Q: What does r2SCAN50 give for Rh substituting for Mg in Mg2C (Fm-3m) (3.85% Rh) (remark: doubtful: the cell's symmetry or starting geometry may have kept it from a lower structure)?
A: The calculated widest band gap in the vicinity of the Fermi level is 3.013 eV, the calculated electronic gap between occupied and empty levels is 3.013 eV, the total spin moment per cell is 3 μ_B and the maximum site-projected spin moment is 1.791 μ_B.

Q: What does HSE06 give for a neutral vacancy on the Ba sublattice in BaHAt (P4/nmm) (24-atom host supercell)?
A: The calculated widest band gap in the vicinity of the Fermi level is 3.544 eV and the calculated electronic gap between occupied and empty levels is 0.000 eV.

Q: What does HSE06 give for an isolated sheet of N2S3Cl2?
A: The calculated widest band gap in the vicinity of the Fermi level is 3.035 eV and the calculated electronic gap between occupied and empty levels is 3.035 eV.

Q: What does PBEsol give for a substitutional Si impurity at the Sb site in Ca3NSb (P63/mmc) (1 of 6 replaced)?
A: The calculated widest band gap in the vicinity of the Fermi level is 0.480 eV and the calculated electronic gap between occupied and empty levels is 0.000 eV.

Q: What does GW (G0W0@r2SCAN) give for Fe substituting for Ga in hexagonal YGaO3 (P63cm) (1 in 6) (remark: doubtful)?
A: The calculated widest band gap in the vicinity of the Fermi level is 3.649 eV.

Q: What does RS-DDH give for a neutral vacancy on the Sc sublattice in perovskite ScCrO3 (40-atom host supercell) (remark: not the ground state)?
A: The calculated widest band gap in the vicinity of the Fermi level is 1.850 eV, the calculated electronic gap between occupied and empty levels is 0.484 eV, the total spin moment per cell is 21 μ_B and the maximum site-projected spin moment is 2.446 μ_B.

Q: What does r2SCAN give for CdC2O4 (P21/c)?
A: The calculated widest band gap in the vicinity of the Fermi level is 3.825 eV and the calculated electronic gap between occupied and empty levels is 3.825 eV.

Q: What does CAM-B3LYP give for a substitutional vanadium impurity at the Mo site in ZnMoO4 (P21/c) (1 of 4 replaced) (remark: doubtful)?
A: The calculated widest band gap in the vicinity of the Fermi level is 5.498 eV.
Experiment gives undoped ZnMoO4 (wolframite, P2/c) a band gap of 3.22 eV.